Calculated properties

Task: estimate the r²SCAN result for tetragonal SrZnPF (space group P4/nmm, #129).
Answer: density 4.64 g/cm3, energy relative to the most stable decomposition products -8 meV atom⁻¹ and cohesion energy 4.00 eV atom⁻¹